First-principles data

detailed balance with unit sticking on optB88-vdW//rev-vdW-DF2 gives cyclo[CH2CH2CH2CHCH] adsorbed on Ru(0001) (remark: the same calculation in rev-vdW-DF2 missed its lab check on binding energies) a log10 of the desorption rate constant in s⁻¹ (200 °C) of 2.8, a log10 of the desorption rate constant in s⁻¹ (300 °C) of 5.4 and a log10 of the desorption rate constant in s⁻¹ (400 °C) of 7.2.
r²SCAN+rVV10 predicts that one Sb atom on free-standing monolayer h-BN with a 21.8° tilt boundary of pentagons and heptagons, with B-B bonds (where it lands from below) (remark: this method missed its lab check) has a height above the sheet's mid-plane of -2.47 Å.
HSE06-D3(BJ)//r²SCAN+rVV10 gives the reaction O-H* + AsH3 → O-AsH2* + H2 on a-Al$_{2}$O$_{3}$ with an OH site density of 7.2 sites/nm² (1.11 nm² cell) (remark: r2SCAN+rVV10 missed its lab check on barriers; a lower path may exist; one patch of a glass that a learned potential made; the slab has a lower form) an activation barrier (from the adsorbed state) of 2.08 eV and a transition-state energy (relative to the separated reactants) of 1.60 eV.
r²SCAN-D4//ωB97X-D3(BJ) predicts that the gas-phase ion-pair formation e⁻ + Ru(allyl)(CO) → Ru(CO)⁺ + allyl⁻ + e⁻ (remark: not checked against measurements) has a thermochemical threshold energy at 0 K of 10.24 eV.